First-principles data

gaseous WFCl, name: chlorofluorotungsten by ωB97M-V without VV10//ωB97X-D3(BJ) (remark: not checked against measurements; a ground state's spin is unsure) -> static electronic polarizability (α_xx + α_yy + α_zz)/3 9.14 Å3
gaseous HfH(NMe2), name: (dimethylamido)hydridohafnium by ωB97M-V without VV10//ωB97X-D3(BJ) (remark: not checked against measurements; the spin-orbit correction may lower a closed shell slightly too much) -> static electronic polarizability (α_xx + α_yy + α_zz)/3 16.7 Å3
gaseous IrF2Cl, name: chlorodifluoroiridium by ωB97M-V without VV10//ωB97X-D3(BJ) (remark: not checked against measurements) -> static electronic polarizability (α_xx + α_yy + α_zz)/3 7.75 Å3
gaseous TaCl5(NMe3), name: pentachloro(trimethylamine)tantalum by ωB97M-V without VV10//ωB97X-D3(BJ) (remark: not checked against measurements) -> static electronic polarizability (α_xx + α_yy + α_zz)/3 24.2 Å3
gaseous BF3(PMe3), name: trifluoro(trimethylphosphine)boron by ωB97M-V without VV10//ωB97X-D3(BJ) (remark: not checked against measurements) -> static electronic polarizability (α_xx + α_yy + α_zz)/3 11.7 Å3
gaseous AlCl(NHMe), name: chloro(methylamido)aluminium by ωB97M-V without VV10//ωB97X-D3(BJ) (remark: not checked against measurements) -> static electronic polarizability (α_xx + α_yy + α_zz)/3 10.4 Å3
gaseous RuMeCl2, name: dichloro(methyl)ruthenium by ωB97M-V without VV10//ωB97X-D3(BJ) (remark: not checked against measurements) -> static electronic polarizability (α_xx + α_yy + α_zz)/3 12.4 Å3
gaseous ZnMe(SiMe3), name: methyl(trimethylsilyl)zinc by ωB97M-V without VV10//ωB97X-D3(BJ) (remark: not checked against measurements) -> static electronic polarizability (α_xx + α_yy + α_zz)/3 16.3 Å3
gaseous AlCl(SMe), name: chloro(methanethiolato)aluminium by ωB97M-V without VV10//ωB97X-D3(BJ) (remark: not checked against measurements) -> static electronic polarizability (α_xx + α_yy + α_zz)/3 12.3 Å3
gaseous CrF4, name: chromium tetrafluoride by ωB97M-V without VV10//ωB97X-D3(BJ) (remark: not checked against measurements) -> static electronic polarizability (α_xx + α_yy + α_zz)/3 5.04 Å3
gaseous BMe3(NH3), name: amminetrimethylboron by ωB97M-V without VV10//ωB97X-D3(BJ) (remark: not checked against measurements) -> static electronic polarizability (α_xx + α_yy + α_zz)/3 10.3 Å3
gaseous BH(NMe2), name: (dimethylamido)hydridoboron by ωB97M-V without VV10//ωB97X-D3(BJ) (remark: not checked against measurements) -> static electronic polarizability (α_xx + α_yy + α_zz)/3 8.18 Å3